* ZrRhSb (F-43m): r2SCAN c$_{v}$ at 298 K 0.224 J g⁻¹ K⁻¹
* VOBr (#59): r²SCAN+U+rVV10 and HSE06 ε$_{s}$ 8.3